{"formula": "BaCaZn", "sg": "P4/nmm", "case": "(001) surface", "xc": "DFT-r2SCAN", "remark": "on (001), with the saddle 0.43 eV below the gas", "N2 dissociation barrier starting from the gas-phase molecule at the r2SCAN level [eV]": 0.00}
{"formula": "monoclinic La2Ru2Sn (11-1) surface", "sg": "C2/c, #15", "xc": "DFT-r2SCAN", "remark": "on (11−1), with the saddle 0.24 eV below the gas", "N2 dissociation barrier starting from the gas-phase molecule at the r2SCAN level [eV]": 0.00}
{"formula": "tetragonal ordered Hf0.5Ti0.5Ga2 (116) surface", "sg": "I-4m2, #119", "xc": "DFT-r2SCAN", "remark": "on (116), next to Ga, Hf and Ti", "N2 dissociation barrier starting from the gas-phase molecule at the r2SCAN level [eV]": 0.09, "dissociation barrier of adsorbed N2 (r2SCAN) [eV]": 0.99, "r2SCAN transition-state energy for N2 dissociation [eV]": 0.06, "r²SCAN co-adsorption energy of adjacent N2 fragments [eV]": -2.65}
{"formula": "Y2GeSi", "sg": "P21/m", "case": "(001) surface", "xc": "DFT-r2SCAN", "remark": "on (001), with the saddle 0.75 eV below the gas", "N2 dissociation barrier starting from the gas-phase molecule at the r2SCAN level [eV]": 0.00}
{"formula": "Mn2GaC MAX phase", "sg": "P63/mmc", "case": "(0001) surface", "xc": "DFT-r2SCAN", "remark": "on the Mn side of (0001), next to Mn", "N2 dissociation barrier starting from the gas-phase molecule at the r2SCAN level [eV]": 1.46, "dissociation barrier of adsorbed N2 (r2SCAN) [eV]": 2.14, "r2SCAN transition-state energy for N2 dissociation [eV]": 1.460, "r²SCAN co-adsorption energy of adjacent N2 fragments [eV]": -0.49}
{"formula": "orthorhombic ScRu3Al2 (311) surface", "sg": "Cmmm, #65", "xc": "DFT-r2SCAN", "remark": "on (311), with the saddle 0.05 eV below the gas", "N2 dissociation barrier starting from the gas-phase molecule at the r2SCAN level [eV]": 0.00}